DFT results

- LuCo2Ge2 (I4/mmm), (100) surface, 3.9 Å film: vdW-DF-cx calculated bandgap 0.00 eV
- monoclinic Li4SO3H4 (Pm): HSE06 calculated bandgap 5.18 eV
- tetragonal Ti3FeIr2(101) (P4/mmm), 11.2 Å film: PBEsol calculated bandgap 0.00 eV
- cubic Hf4Si3Ge (Pm-3m): r2SCAN calculated bandgap 0.00 eV
- monoclinic KSnFI2 (P2_1/m), 2D form, 2 layers: HISS calculated bandgap 3.66 eV
- hexagonal CaIn2Bi2(10-10) (P6_3/mmc), 8.0 Å film: HSE06 calculated bandgap 0.00 eV
- Y3AsS2 (Immm), (100) surface, 3.9 Å film: PBEsol calculated bandgap 0.00 eV
- monoclinic In2Ga2Te5S (Cm): HSE06+D3(BJ) calculated bandgap 0.95 eV